Calculated properties

| Compound | Symmetry | System | Theory | Remark | Result |
|---|---|---|---|---|---|
| cuprite cuprous oxide | - | lanthanum-on-copper substitution (La_Cu), using elemental reference phases for the atomic chemical potentials | r2SCAN with HSE06 band edges | not converged with the cell's size; not checked against measurements | defect formation energy at mid-gap -3.40 eV; thermodynamically stable charge state at EF = E_VBM + Eg/2 2 e |
| rs-MgO (16-f.u. supercell, 2 Mg replaced with Be) | - | fully strained (001) epitaxial film on TiN, one quasi-random configuration, SG P1 | DFT-PBEsol | not checked against measurements | frequency of the lowest optical mode at Γ in the 32-atom cell without LO-TO splitting 195 cm⁻¹; maximum optical phonon frequency at Γ (32-atom cell, LO–TO splitting neglected) 846 cm⁻¹ |
| p(2×2)-O/Ir(111) (0.25 ML, fcc hollow) | - | Cl atom (bonded to Ta; Cl-Ta 2.34 Å) of intact adsorbed TaCl5, adsorption density 0.98 nm⁻² | r2SCAN+rVV10 | at best metastable, as a reacted form is lower; a bond of the surface opens | height along the surface normal, measured from the adsorbate-free slab's topmost heavy atom 3.9 Å |
| the reaction MoCl5(g) + 5/2 CH3CH(CH3)OH(g) → Mo(s) + 5/2 CH3C(CH3)O(g) + 5 HCl(g) | - | - | rev-vdW-DF2 | this method missed its lab check, putting depositions too far uphill | reaction energy (electronic) 2.50 eV; Gibbs free energy of reaction at 200 °C and 1 bar partial pressure of each gas -0.86 eV; Gibbs free energy of reaction at 300 °C and 1 bar partial pressure of each gas -1.43 eV; Gibbs free energy of reaction at 400 °C and 1 bar partial pressure of each gas -2.01 eV |
| planar-constrained hexagonal h-GaN with 8.33% of the cations replaced by La | - | εxx = εyy = -3% referred to the wurtzite phase's (0001) plane, one SQS realization, Ga₄₄La₄N₄₈ | r2SCAN+rVV10 | not checked against measurements | a-axis lattice constant 3.151 Å; unit-cell dimension along the c axis 6.024 Å |
| amorphous InGaZnO₄ quenched at 3 K/ps | - | O atom (bonded to 3 Ga and 1 Zn; to 3 Ga without the defect; 3.98 Å from the defect) at interstitial H (charge -1; as a hydroxyl; nearest metals Ga at 2.4 Å, In at 2.5 Å, Zn at 2.6 Å, In at 2.6 Å and Ga at 3.5 Å) | HSE06 on r2SCAN geometries | such values missed their lab check; a learned potential made the glass; metals trap two of the electrons, and in HSE06 such forms are almost never as stable as charge +1; includes a lasting rearrangement of the glass | ¹⁷O quadrupolar coupling constant C_Q 3.02 MHz |
| an isolated pair of neutral Kr and Ta atoms | - | lowest electronic state found, classical scattering by the repulsive part of the potential, by centre-of-mass energy | scalar-relativistic MP2 | not checked against measurements | cross section for momentum transfer at an energy of 100 eV 5.08 Å²; cross section for momentum transfer at an energy of 300 eV 3.20 Å²; cross section for momentum transfer at an energy of 1000 eV 1.78 Å² |
| Sc(CH3NC(CH3)NCH2)Cp2 adsorbed on Al/Sc-terminated Al3Sc(111) | - | - | r2SCAN+rVV10//rev-vdW-DF2 | the same calculation in rev-vdW-DF2 missed its lab check; some starts fell apart, so it may be short-lived | formation energy relative to Sc(s), CH₄(g), NH₃(g) and H₂(g) 13.30 eV |
| beta-Ga2O3 | C2/m | Pt on Ga's site, octahedral Ga site, charge +1, no free-carrier scattering, 1e20 defects/cm³ | r2SCAN + T-matrix and Boltzmann transport | this method missed its lab check on dopants that give free carriers; the defect's scattering is probably a little low | defect contribution to the mean phonon scattering rate at 1.5 THz 2.0 ns⁻¹; defect contribution to the mean phonon scattering rate at 2 THz 7.1 ns⁻¹; defect contribution to the mean phonon scattering rate at 3 THz 23 ns⁻¹; defect contribution to the mean phonon scattering rate at 4 THz 41 ns⁻¹; defect contribution to the mean phonon scattering rate at 6 THz 46 ns⁻¹ |
| F in place of one Ru atom 2.1 Å below the Ru(0001) surface | - | - | r2SCAN+rVV10 on rescaled rev-vdW-DF2 geometries | the same calculation in rev-vdW-DF2 missed its lab check on pure metals | substitutional formation energy E_f (μ_F from gaseous HF minus 1/2 H₂, μ_Ru from bulk solid Ru) 4.34 eV; segregation energy E_seg with respect to the same type of site at a depth of 4.2 Å (negative if this site is favoured) 0.03 eV |
| free-electron attachment to gas-phase Ir(N₂) producing the atomic iridium anion and neutral N₂ | - | - | B2GP-PLYP-D3(BJ)//ωB97X-D3(BJ) | not checked against measurements | 0 K thermochemical threshold energy -0.41 eV |
| InP (indium phosphide) | - | zinc-on-indium substitution (Zn_In), using elemental reference phases for the atomic chemical potentials | r2SCAN+rVV10 with HSE06 band edges | not checked against measurements | defect formation energy at mid-gap 0.45 eV; thermodynamically stable charge state at EF = E_VBM + Eg/2 -1 e |
| gas-phase dissociative ionization e⁻ + B(NMe3) → B + NMe3⁺ + 2 e⁻ | - | - | CCSD(T)//ωB97X-D3(BJ) | not checked against measurements | 0 K thermochemical threshold energy 8.73 eV |
| amorphous WO₃, OH coverage 4.1 nm⁻² (native WOx model) | - | pyridine adsorbed, 1.46 nm² surface unit cell | transition-state theory on rev-vdW-DF2//r2SCAN+rVV10 | not checked against measurements; one patch of a glass that a learned potential made | kB T² d ln k_des/dT for molecular desorption at 250 °C 0.96 eV; log10 of the molecular desorption rate constant in s⁻¹ at 150 °C 5.8; log10 of the molecular desorption rate constant in s⁻¹ at 250 °C 8.0; log10 of the molecular desorption rate constant in s⁻¹ at 350 °C 9.5; log10 of the molecular desorption rate constant in s⁻¹ at 450 °C 10.6 |
| N-terminated (101̄1) surface of epsilon-phase TaN containing one O-on-Ta point defect at a depth of 0.9 Å | - | O displaced from the lattice site after relaxation | BEEF-vdW on rescaled rev-vdW-DF2 geometries | the same calculation in rev-vdW-DF2 missed its lab check on pure metals; a host atom moved far off its site; metastable, as the impurity lies over 1 eV lower away from the site | substitution energy ΔE_sub (O reservoir: H₂O gas minus H₂, Ta reservoir: solid Ta) 2.07 eV |
| the aqueous equilibrium [Au(H2O)2]⁺ + I⁻ ⇌ [AuI(H2O)] + H2O | - | - | ωB97M-V/SMD//B3LYP-D4 with 12 explicit outer waters plus a DLPNO-CCSD(T) correction found without them | the same calculation in ωB97M-V/SMD missed its lab check; the method's mean absolute error on like measurements is 2.3 log units | log K for binding at 25 °C 13.6 |
| AlSb (aluminum antimonide) | - | aluminum monovacancy (V_Al), charge -3, defect conc. 1E20 cm-3, w/o free-carrier scattering | r2SCAN + T-matrix and Boltzmann transport | this method missed its lab check on dopants that give free carriers; the defect's scattering is probably a little low; the change in the bonds probably reaches beyond the atoms calculated; a lower structure may have been missed; this charge state may not be the stable one | phonon thermal conductivity at 300 K with mean free paths limited to 20 nm by boundary scattering 3.79 W/(m K); phonon thermal conductivity at 300 K with mean free paths limited to 100 nm by boundary scattering 6.80 W/(m K); phonon thermal conductivity at 300 K with mean free paths limited to 1000 nm by boundary scattering 11.3 W/(m K) |
| Ag atom adsorbed on the surface of a freestanding 1T-SnS₂ monolayer | - | - | rev-vdW-DF2 | depends on the cell's size; a carrier spreads over the cell; not checked against measurements | formation energy for charge state q = 0, with μ_Ag from face-centered cubic Ag 1.03 eV |
| baddeleyite-type hafnium oxide | - | arsenic-on-oxygen substitution (As_O), on O bonded to 3 Hf at 2.08 Å on average, magnetization 1 μB per cell at charge 0 and 0 μB per cell at charge -1 | DFT-HSE06 | one charge is never the lowest (negative U); such energies were too low in their lab check | Eem for electron capture at q = 0 (vertical, if radiative) 1.29 eV; vertical photoionisation energy for electron release from charge state -1 3.17 eV |
| ZB GaN containing 25% erbium (cation basis) | - | no applied stress, one SQS realization with cell contents Ga₃₆Er₁₂N₄₈ | r2SCAN+rVV10 | not checked against measurements | relative energy (wurtzite phase = 0) 72.1 meV per formula unit |
| clean Pt(111) surface after uptake of 1.2 Cl atoms/nm² | - | reaction HCl(g) → Cl(surface) + 1/2 H2(g), surface unit cell of 0.80 nm² | rev-vdW-DF2//r2SCAN+rVV10 | r2SCAN+rVV10 missed its lab check; r2SCAN+rVV10's magnetism here may be an artefact | average reaction energy from zero to this coverage -0.59 eV |
| low-cristobalite SiO₂(101) with 4.9 single silanol groups per square nanometre | - | reaction O-ZrCl3* + H2O → O-ZrCl2(OH)* + HCl (co-reactant's ligand exchange; following O-H* + ZrCl4 → O-ZrCl3* + HCl; the grafted Zr is bonded to one O and one OH of the surface), surface cell area 1.63 nm² | transition-state theory on rev-vdW-DF2//r2SCAN+rVV10 | r2SCAN+rVV10 missed its lab check on barriers; the products lie above the transition state | log rate (base 10, s⁻¹ per free site) with the gas at 1 Torr as the initial state, at 200 °C 3.0; log rate (base 10, s⁻¹ per free site) with the gas at 1 Torr as the initial state, at 300 °C 3.0; log rate (base 10, s⁻¹ per free site) with the gas at 1 Torr as the initial state, at 400 °C 3.0; log10 of the surface reaction rate constant in s⁻¹, starting from the adsorbed state, at 100 °C 2.7; log10 of the surface reaction rate constant in s⁻¹, starting from the adsorbed state, at 200 °C 5.0; log10 of the surface reaction rate constant in s⁻¹, starting from the adsorbed state, at 300 °C 6.6 |
| amorphous multicomponent oxide with In, Ga and Zn cations in a mole ratio of 1:2:1 | - | In atom (bonded to 6 O; 3.89 Å from the defect) at interstitial H (charge -1; as a hydroxyl; nearest metals Zn at 2.3 Å, Zn at 2.4 Å, Ga at 2.5 Å, In at 2.7 Å and In at 3.0 Å) | DFT-r2SCAN | not checked against measurements; a learned potential made the glass; metals trap two of the electrons, and in HSE06 such forms are almost never as stable as charge +1; without the cell's charged background, about 0.2 eV higher per unit of positive charge; with the core hole its sign may differ | In 1s BE shift (initial state only) vs. mean In BE of the defect-free film -0.01 eV; In 1s binding energy shift in the initial-state approximation, relative to the same atom without the defect -0.06 eV |
| gas-phase electron–NBr₂ collision process yielding the NBr⁺ fragment ion, a neutral Br atom and 2 free electrons | - | - | CCSD(T)//ωB97X-D3(BJ) | not checked against measurements | 0 K thermochemical threshold energy 11.87 eV |
| splitting of TeO(OH)⁺ in vacuum into neutral TeO and the OH cation | - | - | ωB97M-V//ωB97X-D3(BJ) | not checked against measurements | fragmentation energy at 0 K 6.93 eV |
| tetragonal (P4mm) PbTiO₃(001) sandwiched between short-circuited Pt(001) electrodes | - | 17 cation planes thick, ending in TiO2, fcc Pt strained to fit the film, abrupt single-domain model, with Zr in place of all the outermost cations at its top interface, polarized toward the top interface | r2SCAN+rVV10 | the same calculation in HSE06 missed its lab check; a band edge is near the Fermi level in r2SCAN+rVV10, so carriers may spill into the film | electron Schottky barrier height with polarization pointing away from the interface 1.08 eV; electron barrier Φe at the interface with positive bound polarization charge 1.82 eV; hole injection barrier at the electrode from which the polarization points away 0.99 eV; hole barrier Φh at the interface with positive bound polarization charge 0.25 eV |
| Ge–Cl bond-breaking reaction between the F⁻ anion and Ge(OH)₃-Cl with water as solvent | - | 3 extra explicit H2O, [etchant] = 1 M, associative pathway | ωB97M-V/C-PCM//B3LYP-D4 | this method missed its lab check | ΔG‡ at 25 °C (maximum rise in G from the reactants or any prior minimum) 9.3 kJ/mol; per-bond log10 TST rate (rate in s⁻¹) for 1 M etchant at T = 25 °C 11.2 |
| amorphous multicomponent oxide with In, Ga and Zn cations in a mole ratio of 3:1:1 | - | O atom (bonded to 3 In; 3.03 Å from the defect) at an O vacancy holding two H (charge +2; as one H on metal and a hydroxyl; the missing O was bonded to 3 In; nearest metals In at 1.8 Å, In at 2.5 Å, In at 2.7 Å, Zn at 3.3 Å and In at 3.5 Å) | HSE06 on r2SCAN geometries | such values missed their lab check; a learned potential made the glass | ¹⁷O quadrupolar coupling constant C_Q 5.29 MHz |
| the transition state of the gas-phase addition WOF4 + NH3 → W(NH2)(OH)F4 | - | singlet path | ωB97X-V | - | r_H–N (breaking bond) 1.52 Å; MBO(H–N) for the breaking bond 0.25; forming W–N bond length 2.14 Å; Mayer bond order between the bond-forming W and N atoms 0.81; forming H–O bond length 1.09 Å; Mayer bond order between the bond-forming H and O atoms 0.65 |
| aqueous B(OH)₂-OSi(OH)₃ + H2O reaction with H₃PO₄ assistance (B-O cleavage, borosilicate glass cluster model) | - | 3 extra explicit H2O, [etchant] = 1 M, associative pathway | ωB97M-V/C-PCM//B3LYP-D4 | this method missed its lab check; the change with temperature is unreliable | per-bond log10 TST rate (rate in s⁻¹) for 1 M etchant at T = 80 °C 3.0; per-bond log10 TST rate (rate in s⁻¹) for 1 M etchant at T = 160 °C 2.7 |
| polar orthorhombic (Pca21) Hf₀.₅Zr₀.₅O₂ with Sc on 6.25% of the cation sites and compensating vacancies on 1.56% of the O sites | - | (001) film, εxx = εyy = -3%, single SQS cell (Hf₁₅Zr₁₅Sc₂O₆₃) | DFT-r2SCAN | not checked against measurements | calculated VBM–CBM gap (counting any defect levels) 3.94 eV |
| 2H-MoS2 (P63/mmc) with Re on 12.5% of the Mo sites (2.3×10²¹ cm⁻³) | - | bulk layered crystal, periodic array of neutral dopants, at the undoped r2SCAN+rVV10 lattice, no spin-orbit coupling | LAK on r2SCAN+rVV10 geometries | not checked against measurements | total spin moment per impurity 0.84 μ_B; atom-resolved magnetic moment M(Re) 0.44 μ_B; magnetic moment on the atoms neighboring Re 0.02 μ_B |